crystal	space group	case	method	remark	result
cesium silver selenide (CsAg₃Se₂)	C2/m	-	r2SCAN+rVV10	-	energy given off on taking up O2 3.07 eV per molecule; mass that the first step takes up as O2 1.6 %
Cs2Hg3Te4	Ibam	-	r2SCAN+rVV10	-	energy given off on taking up O2 3.61 eV per molecule; mass that the first step takes up as O2 1.7 %
Ge₂As₂Te	Cmc2₁	-	r2SCAN+rVV10	the crystal is unstable	energy given off on taking up O2 5.92 eV per molecule
DyZnSb2	P4/nmm	-	r2SCAN	-	energy given off on taking up O2 9.65 eV per molecule; mass that the first step takes up as O2 3.4 %
lanthanum iridium iodide (LaIrI)	P3̄m1	species: O2	r2SCAN+rVV10	-	energy given off on taking up O2 11.83 eV per molecule; mass that the first step takes up as O2 0.9 %
potassium scandium tin sulfide (KScSn₂S₆)	C2/m	-	r2SCAN+rVV10	the crystal is unstable	energy given off on taking up O2 5.94 eV per molecule
marcasite-type RuTe2	Pnnm	-	r2SCAN+rVV10	-	energy given off on taking up O2 3.06 eV per molecule; mass that the first step takes up as O2 26.9 %
magnesium nickel silicide (MgNiSi)	Pnma	-	r2SCAN	-	energy given off on taking up O2 11.21 eV per molecule; mass that the first step takes up as O2 14.4 %
cesium titanium sulfide (Cs₂TiS₃)	Cmcm	-	r2SCAN+rVV10	-	energy given off on taking up O2 5.29 eV per molecule; mass that the first step takes up as O2 7.8 %
RbSbTe₂	P6₃/mmc	-	r2SCAN+rVV10	-	energy given off on taking up O2 4.61 eV per molecule; mass that the first step takes up as O2 2.5 %
monoclinic GeP	C2/m	-	r2SCAN	-	energy given off on taking up O2 6.22 eV per molecule; mass that the first step takes up as O2 54.0 %
bismuth cobalt sulfide (BiCoS₃)	Pnma	-	r2SCAN+rVV10	the crystal is unstable	energy given off on taking up O2 4.47 eV per molecule
K₃Sb₂Te₃	R3	-	r2SCAN+rVV10	the crystal is unstable	energy given off on taking up O2 5.94 eV per molecule
copper tantalum sulfide (CuTaS₃)	Pnma	-	r2SCAN+rVV10	the crystal is unstable	energy given off on taking up O2 5.81 eV per molecule
Cs2AuVS4	Fddd	-	r2SCAN+rVV10	the crystal is unstable	energy given off on taking up O2 5.07 eV per molecule
PbCN₂	Pnma	-	r2SCAN+rVV10	the crystal is unstable	energy given off on taking up O2 5.28 eV per molecule
mercury zinc sulfide (HgZnS₂)	I4̄2d	-	r2SCAN	the crystal is unstable	energy given off on taking up O2 3.74 eV per molecule
thallium tin iridium sulfide (TlSn₂IrS₆)	C2/m	-	r2SCAN+rVV10	-	energy given off on taking up O2 4.15 eV per molecule; mass that the first step takes up as O2 5.8 %
skutterudite CoAs₃	Im3̄	-	r2SCAN+rVV10	-	energy given off on taking up O2 4.05 eV per molecule; mass that the first step takes up as O2 32.9 %
SbAsS₃	P2₁/c	species: O2, start: crystal	r2SCAN	the crystal is unstable	energy given off on taking up O2 3.84 eV per molecule
neodymium tin sulfide (Nd₂SnS₅)	Pbam	-	r2SCAN	-	energy given off on taking up O2 5.06 eV per molecule; mass that the first step takes up as O2 1.6 %
cubic spinel ZnIn₂S₄	-	-	r2SCAN	-	energy given off on taking up O2 3.88 eV per molecule; mass that the first step takes up as O2 45.4 %
scandium zirconium silicide (Sc₂Zr₃Si₄)	P2₁/c	species: O2	r2SCAN	-	energy given off on taking up O2 12.12 eV per molecule; mass that the first step takes up as O2 1.7 %
Cu₂N₂IBr	Pmn2₁	-	r2SCAN	the crystal is unstable	energy given off on taking up O2 3.09 eV per molecule